Q: What does r2SCAN meta-GGA give for the (10-2) face of triclinic Fe<sub>3</sub>Al<sub>2</sub>Si<sub>3</sub> in No. 2 (without spin polarization)?
A: The surface energy is 2.10 J m-2.

Task: estimate the HSE06 hybrid DFT result for orthorhombic La<sub>2</sub>TiO<sub>5</sub> in No. 62.
Answer: calculated lowest direct bandgap 5.33 eV, calculated E<sub>g</sub> (with SOC) 5.19 eV, calculated density 5.47 g/cm³ and E<sub>hull</sub> (compound itself excluded from the hull) -38 meV per atom
In the lab, it shows a density of 5500 kg/m³.

Q: What does an optimally tuned hybrid with spin-orbit coupling give for CuPt-ordered Ga2AsP in R3m?
A: The calculated E<sub>gap</sub> is 1.84 eV.
Measurements on GaP0.5As0.5 (alloy, F-43m) find a band gap of 2.05 eV.

Q: What does r2SCAN meta-GGA give for MgCd3Se4 in P-43m?
A: The calculated density is 4.99 g/cm³, the E<sub>hull</sub> (compound itself excluded from the hull) is 3 meV per atom and the cohesion energy is 2.82 eV atom⁻¹.